When ZnCrP2O7 (space group P21/c) is calculated with r2SCAN+U, the formation energy is -2.29 eV/atom.
When Cu₄KAs₂ (space group R-3m, No. 166) is calculated with r2SCAN+rVV10, the formation energy is -0.22 eV/atom.
We ran r2SCAN+U+rVV10 on molysite (ferric chloride) and found that its formation energy is -1.05 eV/atom. In the lab, it shows a formation enthalpy of -95.46 kcal/mol (BiI3 type, 298 K).
When PtSnTe (space group Pca21) is calculated with r2SCAN meta-GGA, the formation energy is -0.56 eV/atom.
When Zn₆K₂O₇ (space group P4₂/mnm, No. 136) is calculated with r2SCAN meta-GGA, the formation energy is -1.60 eV/atom.
We ran vdW-DF3-opt2 on Ir₂La₄I₃ (space group P-3m1, No. 164) and found that its formation energy is -1.16 eV/atom.
When Al₃CoLu₂ (space group P6₃/mmc, No. 194) is calculated with r2SCAN meta-GGA, the formation energy is -0.51 eV/atom.
We ran r2SCAN meta-GGA on Ca₃SiN₃ (space group R-3, No. 148) and found that its formation energy is -1.26 eV/atom.